Computed values

## HfPd4Al3 in R-3m
r²SCAN results
average Bader charge of Hf: 1.77 e
average Bader charge of Pd: -1.65 e
average Bader charge of Al: 1.61 e

## PtN$_2$ in Pa$\bar{3}$
r²SCAN results
average Bader charge of Pt: 1.21 e
average Bader charge of N: -0.61 e